| Formula | Space group | Case | Method | Remark | Result | measured |
|---|---|---|---|---|---|---|
| HfWVIrO8 | Pmmm | - | MACE-MPA-0 (machine-learned potential) | - | K0 195 GPa | - |
| PtNi₂CuAl₆ | P3m1 | - | EAM (force field) | - | atomic volume 16 Å^3/atom | - |
| CsSrBr₃ | Pnma | - | HSE06@PBE | - | calculated energy gap 5.8 eV | - |
| Bi₂O₂Se | I4/mmm | (101) facet, 3.7 Å thick layer | PBE+D3(BJ) | doubtful: it includes the strain energy of another functional's geometry | γ_surf 0.7 J/m2 | - |
| GeSb2SeTe3 | - | Pb substituting for Sb (site 2 of 2) in a sheet, under +1% of biaxial strain in its plane, 1 in 8 | DFT-PBE | doubtful | net spin magnetization integrated over the cell 0.000 μB; maximum local spin moment 0.000 μB | - |
| YRu3B2 | P6/mmm | - | DFT-r2SCAN | - | DOS near EF (about ±0.4 eV) 0.652 states/eV per atom | - |
| HfO₂ | - | slab model of the (001) surface, with a thickness of about 10 Å | DFT-r2SCAN | - | VBM depth below vacuum 6.1 eV | - |
| ordered Ge₀.₁₈₇₅Si₀.₈₁₂₅ | Cm | - | DFT-r2SCAN | - | calculated max. energy gap near EF 0.693 eV; calculated E_gap (HOMO-LUMO) 0.693 eV | - |
| AlB2-type MgB₂ | P6/mmm | (112̄0) facet, 4.6 Å thick layer | PBE+D3(BJ) | - | DOS near EF (about ±0.2 eV) 0.462 states/eV per atom | - |
| epsilon-GaTe | P-6m2 | sheet, 1 layer | PBEsol+D3 | - | CBM depth below vacuum 3.6 eV | - |
| AuZnGa | P31m | - | r2SCAN+SOC | - | DOS near EF (about ±0.4 eV) 0.272 states/eV per atom | - |
| BaSrMnSnO₆ | P3m1 | - | PBEsol+U | doubtful: it includes the strain energy of another functional's geometry | enthalpy of mixing ΔH_mix from the P3̄m1 end members Ba₂MnSnO₆ and Sr₂MnSnO₆ 5.062 meV per atom | - |
| Ge3Si | P3m1 | (11-20) surface, 12.0 Å film, hydrogen-capped | DFT-HSE06 | - | calculated direct band gap 1.662 eV | - |
| Zr₄CN₃ | R3̄m | substitutional Sc impurity at the Zr site (next to 3 C and 3 N), 1/16 substitution | r2SCAN+rVV10 | - | DOS near EF (about ±0.4 eV) 0.253 states/eV per atom | - |
| ZrTiSe₃Te | Pm | - | PET-MAD-S 1.6 (machine-learned potential) | doubtful: it includes the strain energy of another functional's geometry | E_f -1.3 eV per atom | - |
| Sc3GaN4 | I4/mmm | (100) surface, 9.0 Å film | DFT-r2SCAN | - | calculated direct band gap 1.283 eV | - |
| MoRu | Pm3̄m | (110) facet, 11.0 Å thick layer | DFT-PBE | doubtful: the cells may differ in a second way, such as a distortion that only some of them made, so their differences needn't come from the stated change | DOS near EF (about ±0.2 eV) 1.029 states/eV per atom | - |
| In₂GaSb₃Te₉ | - | nanosheet | DFT-PBEsol | - | E_f -0.1 eV per atom | - |
| Al₃Ge | P6₃/mmc | - | TPSS | - | calculated energy gap 0.0 eV | - |
| C40 CrSi₂ | - | (0001) facet, 10.6 Å thick layer | DFT-PBEsol | doubtful | work function φ 4.3 eV | CrSi2 (P6222): work function = 3.7 eV |
| TaMoS4 | P-6m2 | As substituting for S (next to 3 Ta), 1 in 16 | rev-vdW-DF2 | - | DOS near EF (about ±0.4 eV) 0.372 states/eV per atom | - |
| YSc2InN4 | Pmm2 | neutral Sc-on-Y antisite, under +2% of biaxial strain in the (001) plane (on the ordered crystal's own axes), 32-atom cell | DFT-PBEsol | - | calculated max. energy gap near EF 0.653 eV; calculated E_gap (HOMO-LUMO) 0.653 eV | - |
| Zn6S5Se | P3m1 | - | DFT-r2SCAN | - | lattice parameter a 3.838 Å; c 18.90 Å | - |
| HfPtSi | Pnma | (110) facet, 5.0 Å thick layer | DFT-PBEsol | - | work function φ 4.4 eV | - |